According to r2SCAN+U, CuPdTeO6 (C2/c, no. 15) has an abs(m_spin) on Cu (SOC) of 0.76 μB.